DFT results

* Sr2OPo [P4/nmm, tetragonal], neutral oxygen-site vacancy, periodic cell with 32 atoms: optB88-vdW total spin moment per cell 0.000 Bohr magnetons, largest atomic spin magnetic moment 0.000 Bohr magnetons
* FeRuCo6Ni6 [Amm2, orthorhombic]: DFT (PBEsol) net magnetization 1.0 Bohr magnetons per atom